Calculated properties

Formula	Space group	System	Theory	Result
PtPd2NiSi4	Pm	-2% biaxial strain in the (001) plane	LDA	longest Pd–neighbour distance in the first coordination sphere 2.843 Å; out-of-plane strain normal to (001) 2.387 %
PtPdNi2	C2/m	uniaxially strained by -1% along [100]	GGA-PBEsol	longest Pd–neighbour distance in the first coordination sphere 2.674 Å; mean transverse normal strain 0.290 %
PdNiGe2	Pmn21	uniaxially strained by -1% along [001]	GGA-PBEsol	longest Pd–neighbour distance in the first coordination sphere 2.912 Å; mean transverse normal strain 0.344 %
Pt3PdGe2Si2	Pm	uniaxially strained by +0.8% along [100]	r²SCAN	longest Pd–neighbour distance in the first coordination sphere 2.951 Å; mean transverse normal strain -0.260 %
ordered PdGe0.5Si0.5	Pmc21	uniaxially strained by -1% along [001]	GGA-PBEsol	longest Pd–neighbour distance in the first coordination sphere 2.915 Å; mean transverse normal strain 0.334 %
MnPd	C2/m	6 GPa	GGA-PBEsol	longest Pd–neighbour distance in the first coordination sphere 2.852 Å; volume change -3.635 %
RuPdGe2	P21	-2.4% biaxial strain in the (001) plane	GGA-PBE	longest Pd–neighbour distance in the first coordination sphere 3.094 Å; out-of-plane strain normal to (001) 4.350 %
PdNiSi2	P21/m	+1.5% (001) biaxial strain	GGA-PBE	longest Pd–neighbour distance in the first coordination sphere 2.864 Å; out-of-plane strain normal to (001) -1.545 %
PdAu3	C2/m	+2.4% biaxial strain in the (100) plane	GGA-PBE	longest Pd–neighbour distance in the first coordination sphere 3.037 Å; out-of-plane strain normal to (100) -2.696 %
CrPdOSe	Pm	uniaxially strained by -0.8% along [001]	LDA	longest Pd–neighbour distance in the first coordination sphere 2.030 Å; mean transverse normal strain 0.429 %
Fe3Co8Pd	P2/m	+1% biaxial strain in the (010) plane	GGA-PBEsol	longest Pd–neighbour distance in the first coordination sphere 2.577 Å; out-of-plane strain normal to (010) -1.288 %
LiAg3Pd2H4	Amm2	uniaxially strained by +1% along [100]	r²SCAN	longest Pd–neighbour distance in the first coordination sphere 1.701 Å
MnPd2	Pnma	uniaxially strained by +0.5% along [001]	GGA-PBEsol	longest Pd–neighbour distance in the first coordination sphere 2.780 Å; mean transverse normal strain -0.149 %
PdPtSi2	Pmn21	-	r²SCAN	longest Pd–neighbour distance in the first coordination sphere 2.924 Å
Pt3PdSi2	Amm2	+2% (010) biaxial strain	GGA-PBEsol	longest Pd–neighbour distance in the first coordination sphere 2.896 Å; out-of-plane strain normal to (010) -2.798 %
Co5PdNi	Cm	-1% (001) biaxial strain	GGA-PBE	longest Pd–neighbour distance in the first coordination sphere 2.621 Å; out-of-plane strain normal to (001) 1.129 %